{"formula": "Si", "sg": "Fd-3m, No. 227", "case": "substitutional In on the Si site at the 30° Shockley partial dislocation, Burgers vector 1/6⟨112⟩, line along ⟨110⟩, glide plane (111), core structure: glide set, with its core atoms paired along the line, one defect per 15.4 Å of line", "xc": "DFT (r2SCAN)", "remark": "this method missed its lab check", "binding energy to the dislocation (positive if they attract, charge -1) [eV]": 0.50, "binding energy to the dislocation (positive if they attract, charge 0) [eV]": 0.65}
{"formula": "SiC", "sg": "P63mc", "case": "C vacancy at the threading edge (a-type) dislocation, 4H polytype, Burgers vector 1/3⟨11-20⟩, line along [0001], glide plane (1-100), lowest core structure found, one defect per 10.1 Å of line", "xc": "HSE06 on r²SCAN geometries", "remark": "the same calculation in r2SCAN missed its lab check in Si; may not be converged with the cell's size; a better reconstructed core would probably bind less", "binding energy to the dislocation (positive if they attract, Fermi level 0.97 eV above the valence band) [eV]": 4.02, "binding energy to the dislocation (positive if they attract, Fermi level 1.89 eV above the valence band) [eV]": 5.35}
{"formula": "GaAs", "sg": "F-43m, No. 216", "case": "C_As at the As core of the perfect 60° dislocation, Burgers vector 1/2⟨110⟩, line along ⟨110⟩, glide plane (111), core structure: glide set, with a 5/7 ring and a single period, one defect per 16.0 Å of line", "xc": "HSE06 on r²SCAN geometries", "remark": "the same calculation in r2SCAN missed its lab check in Si; includes the potential of a charged line, which depends on the cell", "binding energy to the dislocation (positive if they attract, charge -1) [eV]": 0.58}